Computed values

Compound & Method & Remark & Result \\
\hline
amorphous Ge48Sb22S30 & r2SCAN+rVV10 & a learned potential made the glass & dens. 4.681 g/cm^3; Young modulus 43.773 GPa; average CN 3.217; mean bond length ⟨d⟩ 2.509 Å; formation energy per atom -0.025 eV/atom \\
amorphous Ta$_{2}$O$_{5}$-HfO$_{2}$ (molar ratio 42.9:57.1) & r2SCAN+rVV10 & a learned potential made the glass & mass density ρ$_{m}$ 8.36 g/cm^3 \\